Computed values

Formula & System & Theory & Remark & Result \\
\hline
Si$_{2}$N$_{2}$O (amorphous, surface groups per nm²: 1.7 NH$_{2}$, 3.4 OH, 3.4 NH) & etch step (*NH)2(*O)SiF + HF(g) + NH3(g) → (*NH)2SiF2 + *OH + NH3(g) (HF breaking the Si-O back bond, with NH3 as the proton's relay), at the Si that starts bonded to F at 1.59, O at 1.64, N at 1.69 and N at 1.71 Å, whose 1.64 Å bond breaks, 1.18 nm² cell & HSE06-D3(BJ)//r2SCAN+rVV10 & not checked against measurements; a proton is already shared or passed in the adsorbed state; one patch of a glass that a learned potential made; one site of one small amorphous model; the surface is metastable, as it has a lower form & co-adsorption energy of both molecules before reaction (negative if bound) -1.54 eV \\
Ge(111), with one H on each top Ge atom & etch step (*Ge)GeH2F + HF(g) + H2O(g) → *GeH + GeH2F2(g) + H2O(g) (HF breaking the last Ge-Ge back bond, with H2O as the proton's relay), 1.25 nm² cell & HSE06-D3(BJ)//r2SCAN+rVV10 & not checked against measurements & co-adsorption energy of both molecules before reaction (negative if bound) -0.91 eV; reaction energy (from the separated reactants to the separated products) 0.15 eV; reaction energy (from the separated reactants to the adsorbed products, before desorption) -0.41 eV; desorption energy of both gaseous products 0.56 eV \\
(10$\bar{1}$0)-oriented AlN with one Al–OH bond per surface Al and one N–H bond per surface N & etch step *Al + *OH + HF(g) + H2O(g) → *Al-F + H2O(g) + H2O(g) (HF turning OH into H2O, with H2O as the proton's relay), 0.93 nm² cell & HSE06-D3(BJ)//r2SCAN+rVV10 & not checked against measurements; the surface is metastable, as it has a lower form & co-adsorption energy of both molecules before reaction (negative if bound) -1.18 eV; reaction energy (from the separated reactants to the separated products) -0.38 eV; reaction energy (from the separated reactants to the separated products, at the best site found) -0.38 eV; reaction energy (from the separated reactants to the adsorbed products, before desorption) -1.26 eV; desorption energy of both gaseous products 0.88 eV \\
OH-terminated α-quartz SiO$_{2}$(0001) (9.7 geminal silanols/nm²) & etch step (*O)2SiF(OH) + HF(g) + NH3(g) → (*O)SiF2(OH) + *OH + NH3(g) (HF breaking the Si-O back bond, with NH3 as the proton's relay), 1.44 nm² cell & RPBE//r2SCAN+rVV10 & not checked against measurements; a proton is already shared or passed in the adsorbed state & co-adsorption energy of both molecules before reaction (negative if bound) -0.72 eV \\
hydroxylated α-Al2O3(1-102), with 4.1 terminal OH and 4.1 bridging OH per nm² & etch step *Al + *OH + HF(g) + H2O(g) → *Al-F + H2O(g) + H2O(g) (HF turning OH into H2O, with H2O as the proton's relay), 1.22 nm² cell & r2SCAN+rVV10 & not checked against measurements & co-adsorption energy of both molecules before reaction (negative if bound) -2.85 eV; reaction energy (from the separated reactants to the separated products) -0.56 eV; reaction energy (from the separated reactants to the adsorbed products, before desorption) -4.43 eV; desorption energy of both gaseous products 3.87 eV \\
GaAs(100)-(2×2), ending in As dimers with one H each & etch step *Ga + *AsH + HCl(g) + H2O(g) → *Ga-Cl + *AsH-H + H2O(g) (HCl splitting its H-Cl bond over Ga and AsH, with H2O as the proton's relay), 1.28 nm² cell & rev-vdW-DF2//r2SCAN+rVV10 & not checked against measurements & co-adsorption energy of both molecules before reaction (negative if bound) -0.67 eV; reaction energy (from the separated reactants to the separated products) -0.70 eV; reaction energy (from the separated reactants to the adsorbed products, before desorption) -1.00 eV; desorption energy of the gaseous product 0.30 eV \\
F/NH-terminated a-Si$_{3}$N$_{4}$ (4.3 F/nm², 4.3 NH/nm²) & etch step (*N)2(*NH)SiF + HF(g) + HF(g) → (*N)(*NH)SiF2 + *NH + HF(g) (HF breaking the Si-N back bond (to *N), with a second HF as the proton's relay), at the Si that starts bonded to F at 1.59, N at 1.69, N at 1.80 and N at 1.84 Å, whose 1.80 Å bond breaks, 1.16 nm² cell & r2SCAN+rVV10 & not checked against measurements; one patch of a glass that a learned potential made; one site of one small amorphous model; the surface is metastable, as it has a lower form & co-adsorption energy of both molecules before reaction (negative if bound) -1.18 eV; reaction energy (from the separated reactants to the separated products, at the best site found) -2.29 eV \\
fluorinated rutile TiO$_{2}$(110) surface with 5.2 terminal and 5.2 bridging F atoms per nm² & etch step *TiF2 + *O + HF(g) + H2O(g) → *TiF2-F + *O-H + H2O(g) (HF splitting its H-F bond over TiF2 and O, with H2O as the proton's relay), at a site where one Ti atom starts bonded to O at 1.86, O at 1.90, O at 1.90, O at 2.02, F at 1.97, F at 1.97 Å, 1.15 nm² cell & rev-vdW-DF2//r2SCAN+rVV10 & not checked against measurements; sensitive to the slab's thickness; the surface is metastable, as it has a lower form & co-adsorption energy of both molecules before reaction (negative if bound) -0.73 eV; reaction energy (from the separated reactants to the separated products) 0.61 eV \\
GaN(0001) with 3 Cl per 4 outermost Ga atoms & etch step *GaCl2 + *N + HF(g) + H2O(g) → *GaCl2-F + *N-H + H2O(g), where F is shared with Ga (HF splitting its H-F bond over GaCl2 and N, with H2O as the proton's relay), 1.05 nm² cell & ωB97M-V//r2SCAN+rVV10 & not checked against measurements; other bonds change too; the polar slab has an unscreened field & co-adsorption energy of both molecules before reaction (negative if bound) -1.56 eV \\
Si(100)-(2×1), with one NH2 and one H on each dimer, and every NH2 on the same side of the row & etch step (*Si)2(*SiH)Si(NH2) + H2O(g) + H2O(g) → (*Si)2Si(NH2)(OH) + *SiH2 + H2O(g) (H2O breaking the Si-Si dimer bond, with a second H2O as the proton's relay), 1.18 nm² cell & RPBE//r2SCAN+rVV10 & not checked against measurements & co-adsorption energy of both molecules before reaction (negative if bound) -0.36 eV; reaction energy (from the separated reactants to the separated products) -0.25 eV; reaction energy (from the separated reactants to the adsorbed products, before desorption) -0.38 eV; desorption energy of the gaseous product 0.13 eV \\
hydroxylated monoclinic ZrO2(001), with 7.5 bridging OH per nm² & etch step *Zr + *OH + HF(g) + HF(g) → *Zr-F + HF(g) + H2O(g) (HF turning OH into H2O, with a second HF as the proton's relay), 1.07 nm² cell & rev-vdW-DF2//r2SCAN+rVV10 & not checked against measurements & co-adsorption energy of both molecules before reaction (negative if bound) -1.26 eV; reaction energy (from the separated reactants to the separated products) 0.11 eV; reaction energy (from the separated reactants to the separated products, at the best site found) -0.46 eV; reaction energy (from the separated reactants to the adsorbed products, before desorption) -1.66 eV \\